{"compound": "monoclinic Al1 B1 Ga1 In3 P6", "space_group": "Cm, no. 8", "method": "r2SCAN", "remark": "doubtful: the cell and its end members may not have kept one structure", "ΔE_mix vs. Cm GaAl4BP6 and Cm GaIn4BP6 [meV/atom]": -16.80}